First-principles data

A neutral aluminum-site vacancy (next to 6 Al, 6 Co and 2 Cu) in orthorhombic Co5CuAl6 (Cmmm, no. 65) (supercell of 36 atoms) was studied in DFT-r2SCAN (remark: doubtful), where its mean density of states in a window of roughly ±0.4 eV centred on EF equals 0.357 states/eV per atom, its DOS spin polarization near EF equals 17.58 %, its net spin magnetization integrated over the cell equals 3.86 μB and its maximum local spin moment equals 0.877 μB.

Within DFT (LDA), Ag (Fm-3m) (remark: doubtful) is found to have a mean density of states in a window of roughly ±0.4 eV centred on EF of 0.291 states/eV per atom.

orthorhombic Sc5Ga2Te (Fmmm, no. 69) was studied in DFT-PBEsol, where its mean density of states in a window of roughly ±0.4 eV centred on EF equals 1.228 states/eV per atom.

Within DFT-PBEsol, neutral magnesium on the tin site in tetragonal Mg3Zn2Sn (P4/mmm, no. 123) (supercell of 54 atoms) is found to have a mean density of states in a window of roughly ±0.4 eV centred on EF of 0.364 states/eV per atom.

Within DFT-r2SCAN, a neutral lanthanum-site vacancy (next to 3 N and 3 O) in monoclinic La6CN2O3 (C2/m, no. 12) (supercell of 36 atoms) is found to have a mean density of states in a window of roughly ±0.4 eV centred on EF of 0.195 states/eV per atom.

Within DFT-PBEsol, neutral hydrogen in an interstitial position in tetragonal Zr2TiC3 (I4/mmm, no. 139) (supercell of 30 atoms) is found to have a mean density of states in a window of roughly ±0.4 eV centred on EF of 0.178 states/eV per atom.

monoclinic Ag5AuO4 (C2/m, no. 12) was studied in DFT-PBEsol, where its mean density of states in a window of roughly ±0.4 eV centred on EF equals 0.513 states/eV per atom and its energy of mixing ΔE_mix (reference states: Ag3O2 and Au3O2, both in space group R-3m) equals -10.69 meV atom⁻¹.

A neutral nitrogen-site vacancy (next to 4 Hf, 1 Ti and 1 V) in tetragonal HfTi2VN4 (P4mm, no. 99) (supercell of 32 atoms) was studied in DFT-PBEsol, where its mean density of states in a window of roughly ±0.4 eV centred on EF equals 0.556 states/eV per atom.

hexagonal Sr5Ga2Al3Sn (P-6m2, no. 187) was studied in DFT-PBEsol, where its mean density of states in a window of roughly ±0.4 eV centred on EF equals 0.385 states/eV per atom.

Neutral silver on the gallium site (5-fold site) in tetragonal Sr2AgGa3Ge4 (P-4m2, no. 115) (supercell of 30 atoms) was studied in DFT (LDA), where its mean density of states in a window of roughly ±0.4 eV centred on EF equals 0.339 states/eV per atom.

Within OFR2, Ag2In (P-6m2) (remark: doubtful) is found to have a mean density of states in a window of roughly ±0.4 eV centred on EF of 0.258 states/eV per atom.

Within r2SCAN+SOC, substitutional cadmium on the magnesium site in tetragonal MgRh4Zn2In (P4/mmm, no. 123) (1/4 substitution) is found to have a mean density of states in a window of roughly ±0.4 eV centred on EF of 0.496 states/eV per atom.

Within DFT-r2SCAN, a neutral iridium interstitial in tetragonal BaCaIr2N2 (P-4m2, no. 115) (supercell of 24 atoms) is found to have a mean density of states in a window of roughly ±0.4 eV centred on EF of 0.293 states/eV per atom.

Within r2SCAN+SOC, tetragonal LaScPd6 (P4/mmm, no. 123) is found to have a mean density of states in a window of roughly ±0.4 eV centred on EF of 0.418 states/eV per atom.

Substitutional germanium on the arsenic site in NiAs-type AlAs (1/36 substitution) was studied in optPBE-vdW, where its mean density of states in a window of roughly ±0.4 eV centred on EF equals 0.252 states/eV per atom.

Within r2SCAN+SOC, substitutional zinc on the iridium site in cubic NbIr3 (Pm-3m, no. 221) (1/24 substitution) is found to have a mean density of states in a window of roughly ±0.4 eV centred on EF of 0.409 states/eV per atom.